Calculated properties

* a bilayer of ZrSSe (Se-Zr-S from the bottom) on GaSe midway between AbbA BcA and AbbA CaB stacking, sites lettered from the bottom, anions in capitals, strained to a common lattice: rev-vdW-DF2 (remark: not checked against measurements; sensitive to the choice of valence shells) energy relative to AbbA BcA stacking 20.80 meV per unit cell, interlayer spacing between the facing atomic planes 3.234 Å